DFT results

compound	case	functional	remark	Fermi contact coupling A_iso of ¹⁷O [MHz]	smallest-magnitude ¹⁷O A-tensor principal component [MHz]	intermediate-magnitude principal value of the ¹⁷O hyperfine tensor [MHz]	largest-magnitude principal component of the oxygen-17 hyperfine interaction [MHz]
InGaZnO4 in the amorphous phase	O atom (neighbours Zn at 1.96 Å (which has 4 O), In at 2.18 Å (4 O), In at 2.19 Å (3 O), In at 2.22 Å (5 O); 3.36 Å from the defect) at an O vacancy holding one H (charge 0; as H on metal; the missing O was bonded to 2 In and 1 Zn; nearest metals In at 1.9 Å, In at 2.2 Å, Zn at 2.4 Å, Ga at 3.4 Å and Ga at 3.6 Å)	HSE06 on r²SCAN geometries	not checked against measurements; a learned potential made the glass; it may ionize in a larger cell; this form is never the stable one in HSE06	-103	-91.0	-91.0	-128